Within transition-state theory on optB88-vdW//r²SCAN+rVV10, CF3C2H4SH adsorbed on clean (100)-oriented TiN surface (1.16 nm² cell, gas at 10 Pa) (remark: not checked against measurements) is found to have a log10 θeq of the intact molecule at 250 °C, neglecting reactions of -5.1. An O atom (bonded to 1 Ga and 3 Zn; to 1 Ga and 2 Zn without the defect; 2.36 Å from the defect) at interstitial H (charge +1; as a hydroxyl; nearest metals Zn at 2.4 Å, In at 2.4 Å, Zn at 2.5 Å, Zn at 2.7 Å and Zn at 2.7 Å) in amorphous 1:3:2 indium-gallium-zinc oxide was studied in HSE06 on r²SCAN geometries (remark: such values missed their lab check; a learned potential made the glass), where its C_Q (e²qQ/h) of ¹⁷O equals -3.56 MHz. An H atom (neighbours In at 1.78 Å (which has 5 O); nearest O at 2.70 and 2.72 Å) at an O vacancy holding one H (charge 0; as H on metal; the missing O was bonded to 2 In, 1 Ga and 1 Zn; nearest metals Zn at 2.0 Å, In at 2.3 Å, In at 2.3 Å, Ga at 2.3 Å and Ga at 3.3 Å) in amorphous 4:1:1 indium-gallium-zinc oxide was studied in LAK on r²SCAN geometries (remark: a learned potential made the glass; it may ionize in a larger cell; this form is never the stable one in HSE06), where its s-orbital spin population in the atom's PAW sphere equals 0.006 electrons. Within HSE06, an interstitial Pt atom (Ptᵢ) in baddeleyite (ZrO₂) (with the pure elements as reservoirs) (remark: a lower state may be missing; a hybrid suits this metal reservoir poorly; not checked against measurements) is found to have an E_form (EF at midgap) of 3.24 eV, an equilibrium charge state for a mid-gap Fermi level of 2 e, an energy of formation for net charge +2 with the electron chemical potential at the VBM of -2.02 eV and an energy of formation for net charge 0 with the electron chemical potential at the VBM of 4.87 eV. the gas-phase dissociation GeBrI2⁺ → GeI2 + Br⁺ was studied in ωB97M-V//ωB97X-D3(BJ) (remark: not checked against measurements), where its dissociation energy D_0 equals 5.49 eV. Within LAK, NaBa₂O (space group Cmme) (r2SCAN structure, axes a < c < b) (remark: without dispersion, so weakly bound layers or chains may lie too far apart) is found to have a G/A (ballistic) across (001) of 0.142 ×10¹⁵ S/m², a G/A (ballistic) across (100) of 0.177 ×10¹⁵ S/m², a G/A (ballistic) across (010) of 0.195 ×10¹⁵ S/m², a G/A (ballistic) across (110) of 0.191 ×10¹⁵ S/m², a G/A (ballistic) across (101) of 0.179 ×10¹⁵ S/m² and a G/A (ballistic) across (011) of 0.177 ×10¹⁵ S/m². Within PBEsol, the band of the rock of CH3 bonded to C (2 modes per cell) at the reacting site after the step O-H* + Ru(EtCp)(dmpd) → O-Ru(EtCp)* + Hdmpd (dmpd = 2,4-dimethylpentadienyl) on Q³ α-cristobalite SiO₂(101) surface (4.9 SiOH nm⁻²) (1.6 nm² cell) (remark: such values missed their lab check in r2SCAN+rVV10; the product may have lower forms) is found to have a harmonic freq. (intensity-weighted avg.) of 1047 cm⁻¹. Hf₀.₅Zr₀.₅O₂ (polar orthorhombic Pca2₁) doped with Al on 6.25% of the cation sublattice and charge-balanced by vacancies on 1.56% of O sites ((001) film at -2% biaxial strain, one quasi-random Hf15Zr15Al2O63 cell) was studied in r2SCAN (remark: not checked against measurements), where its theoretical Eg (counting any defect levels) equals 4.15 eV. Within LAK on r²SCAN geometries, an In atom (bonded to 5 O; 3.50 Å from the defect) at interstitial H (charge +1; as a hydroxyl; nearest metals Zn at 2.4 Å, In at 2.6 Å, Zn at 2.6 Å, Zn at 2.8 Å and In at 2.9 Å) in low-density amorphous InGaZnO₄ (5.24 g/cm³) (remark: such values missed their lab check, which had only other elements; a learned potential made the glass; the sign means little, as η is near 1) is found to have a ¹¹⁵In quadrupolar coupling constant C_Q of -212 MHz. W on the Si site (WSi) in 4H-SiC (4H polytype, charge 0, spin 1, on the quasi-cubic site of Si, about C3v symmetry, nucleus: Si with 4 C at 1.87 to 1.89 Å, 3.13 Å from the atom with the most spin, mean of 6 alike) was studied in HSE06, where its spin density integrated over the atom's Voronoi cell equals 0.021 electrons, its s-orbital spin population in the atom's PAW sphere equals 0.006 electrons and its spin-up minus spin-down p occupation in the atom's PAW sphere equals 0.010 electrons. An F atom (bonded to 3 Mo of the surface; one of 3 alike) of reacted ClF3 (split into Cl (on Mo) and 3 × F (on Mo)) on Mo(110) (clean surface) (coverage 0.89 per nm²) was studied in r²SCAN on r²SCAN+rVV10 geometries (remark: other products may be lower), where its Bader charge on F in the ground state equals -0.75 e, its q_Bader(F) with the core hole (hole charge included) equals -0.09 e, its increase in the adsorbate's Bader electron population with the core hole (an overestimate of the charge transfer) equals 0.35 and its spread of initial-state F 1s binding-energy shifts over like sites (maximum minus minimum) equals 0.09 eV. Within DD-r²SCAN, Y on the Si site (YSi) in zinc blende SiGe (an ordered alloy, in its lowest form at each charge) (remark: not checked against measurements) is found to have a relaxation volume of the defect with charge 0 of 17.8 Å3, a formation energy sensitivity to equibiaxial tensile strain in the (001) plane for the defect with charge 0, ∂E_form/∂ε of -125 meV/%, a minimum ∂E_form/∂ε over orientations, uniaxial tension along [110] with lateral relaxation, charge state 0 of -61 meV/% and a maximum ∂E_form/∂ε over orientations, uniaxial tension along [110] with lateral relaxation, charge state 0 of -60 meV/%. the aqueous cleavage of the Si-O bond of Si((CH2)3NH2)(OH)2-OSiH3 (a cluster model of a low-k film or a silane's monolayer) by HF with H3O⁺ (3 further explicit waters, etchant at 1 mol/L, its parts already together, associative path) was studied in ωB97M-V/SMD//B3LYP-D4 (remark: this method missed its lab check), where its reactant complex (RC) electronic energy relative to infinitely separated reactants equals -123.8 kJ/mol, its electronic energy of the first transition state (Si-F bond formation) relative to the separated reactants equals -82.4 kJ/mol, its relative electronic energy of the first intermediate (adduct, separated reactants = 0) equals -96.4 kJ/mol, its electronic energy of the second transition state (hydrogen transfer) with respect to the isolated reactants equals -98.1 kJ/mol, its E_elec rel. to isolated reactants (2nd intermediate, adduct) equals -107.7 kJ/mol and its electronic energy of TS3 (Si-O bond cleavage) relative to the separated reactants equals -99.5 kJ/mol. gaseous TeCl(NH2)⁻ (doublet, anion of: amidochlorotellurium) was studied in ωB97X-D3(BJ), where its d(Te–Cl) equals 2.796 Å, its d(Te–N) equals 2.086 Å and its ∠Cl–Te–N equals 160 deg. Al on the Ga site (AlGa) in GaSb (neutral, 1e20 defects/cm³) was studied in r²SCAN + T-matrix and Boltzmann transport (remark: this method missed its lab check), where its avg. phonon-defect relaxation rate 1/τ_def (f = 0.5 THz) equals 0.0074 ns⁻¹, its avg. phonon-defect relaxation rate 1/τ_def (f = 1 THz) equals 0.16 ns⁻¹, its avg. phonon-defect relaxation rate 1/τ_def (f = 1.5 THz) equals 2.5 ns⁻¹, its avg. phonon-defect relaxation rate 1/τ_def (f = 2 THz) equals 13 ns⁻¹ and its avg. phonon-defect relaxation rate 1/τ_def (f = 3 THz) equals 1.8 ns⁻¹. wurtzite AlN co-doped with Mg (8.33% of cation sites) and Ti (8.33% of cation sites) ((0001) film at -1% biaxial strain, one quasi-random Al40Mg4Ti4N48 cell) was studied in r2SCAN (remark: the same calculation in r2SCAN+rVV10 missed its lab check), where its ε∞ (E ⊥ c) equals 4.54 and its ε∞ parallel to c equals 4.87. epsilon1-Cu₃Ge (space group Pmmn) (with the a axis shorter than b) was studied in LAK (remark: not checked against measurements), where its product of bulk resistivity and electron mean free path for current along a, with constant mean free path equals 8.64 ×10⁻¹⁶ Ω m², its ρλ along the b axis at constant λ equals 9.30 ×10⁻¹⁶ Ω m², its c-axis ρ₀λ figure of merit in the constant-mean-free-path approximation equals 10.8 ×10⁻¹⁶ Ω m² and its product of bulk resistivity and electron mean free path, averaged over current directions, with constant mean free path equals 9.50 ×10⁻¹⁶ Ω m². Within PBE0-D3(BJ)//ωB97X-D3(BJ), the reactant complex of the gas-phase reaction Si(CH3)2(N(CH3)2)2 + Si(OH)2(OSiH3)2 → Si(CH3)2(N(CH3)2)(OSi(OH)(OSiH3)2) + HN(CH3)2 (singlet; second reactant: a molecular model of a geminal silanol; surface modeled: silica) (remark: not checked against measurements) is found to have a ΔH(298 K) relative to separated reactants of -52.8 kJ/mol. Within scalar-relativistic r²SCAN, the silicon–rhodium neutral-atom pair in isolation (lowest electronic state found, the interaction energy over the bare nuclei's repulsion) (remark: not checked against measurements) is found to have a φ(r = 1.1 Å) of 0.00697, a φ(r = 1.2 Å) of 0.00445, a φ(r = 1.3 Å) of 0.00271, a φ(r = 1.4 Å) of 0.00149, a φ(r = 1.5 Å) of 0.000643 and a φ(r = 1.6 Å) of 4.45e-05. Within HSE06 ΔSCF, a Si atom (bonded to 4 Si at 2.33 to 2.37 Å; 1.9 Å into the Si from the Si/SiO2 interface at the channel's lower face) in a stack of lanthanum-doped HfO₂/SiO₂ on (001) silicon (remark: atoms' shifts narrowly missed their lab check; one small model of the interface; the frozen core made Si's shifts 12% too large in test molecules) is found to have a ΔEB(Si 2p) referenced to the average line position inside the silicon of -0.27 eV. An Al atom (bonded to 4 O at 1.71 to 1.81 Å; 1.9 Å into the amorphous Al2O3 from the interface) in a stack of Al₂O₃/Ga-terminated GaSb(001) was studied in HSE06 (remark: one small model of the interface), where its q_IAO(Al) in the ground state equals 1.35 e. Within rev-vdW-DF2 with HSE06 band edges, Pt on the In site (PtIn) in InP (with the pure elements as reservoirs) (remark: not checked against measurements) is found to have an E_form (EF at midgap) of 1.38 eV and an equilibrium charge state for a mid-gap Fermi level of 0.00 e. Within r²SCAN-D4//ωB97X-D3(BJ), the gas-phase dissociative electron attachment e⁻ + SiEt → Si⁻ + C2H5 (remark: not checked against measurements) is found to have a 0 K thermochemical threshold energy of 1.09 eV. Within rev-vdW-DF2, the band of the antisymmetric Si-N stretch of NH bonded to two Si (one mode per cell) at the reacting site after the step N-H* + SiMe3Cl → N-SiMe3* + HCl on NH₂/NH-terminated β-Si₃N₄(0001) (6.0 NH₂ nm⁻², 6.0 NH nm⁻²) (1.5 nm² cell) (remark: such values missed their lab check in r2SCAN+rVV10; the product may have lower forms) is found to have a harmonic frequency ω of 965 cm⁻¹.